Formula, System, Method, WF [eV]
WC-type ruthenium monoboride, (11-20) slab, r²SCAN+rVV10, 4.4